Calculated properties

When an Ir6CoGa5(001) slab [Immm] (19.1 Å slab) is calculated with LDA (remark: doubtful: it includes the strain energy of another functional's geometry), the surface energy is 1.75 J/m².
When the (10-10) surface of FeAl6Ge2 [P-62m] (5.8 Å film) is calculated with r2SCAN, the surface energy is 0.77 J/m².